Simulation summary

We ran PET-OMat-S (machine-learned potential) on the Cs_{K} defect in KNaRu2O6 (C2/c, monoclinic) (1 out of 4) (remark: not the ground state) and found that its substitution energy E_sub is 0.23 eV. When Cd substituting for Pd in ScPd (Pm-3m) (1 in 16) is calculated with DFT-PBEsol, the substitution energy E_sub is 1.33 eV. When Cd substituting for Nb (12-fold site) in Nb5Te4 (I4/m) (1 in 15) is calculated with DFT-HSE06, the substitution energy E_sub is 2.50 eV. When the Cu_{Mg} defect (10-fold site) in Mg5YPt (Cmcm, orthorhombic) (1 out of 30) is calculated with DFT-PBEsol, the substitution energy E_sub is 0.41 eV. We ran DFT-HSE06 on the P_{Se} defect in Ba3In2O5Se (P4/mmm, tetragonal) (1 out of 4) (remark: doubtful: it includes the strain energy of another functional's geometry) and found that its substitution energy E_sub is 3.32 eV. When Fe substituting for Cu in Hf4PdCu (Cmmm) (1 in 6) is calculated with MS-PBEl (remark: doubtful: it includes the strain energy of another functional's geometry), the substitution energy E_sub is 0.35 eV. When the Sr_{Ba} defect in BaPtAuAs2 (Cmme, orthorhombic) (1 out of 6) is calculated with OFR2 (remark: doubtful: it includes the strain energy of another functional's geometry), the substitution energy E_sub is 0.22 eV. When the Pt_{Pd} defect (site 1 of 3) in Ca3La3Pd4 (C2, monoclinic) (1 out of 12) is calculated with r2SCAN+SOC (remark: doubtful: it includes the strain energy of another functional's geometry), the substitution energy E_sub is -0.76 eV.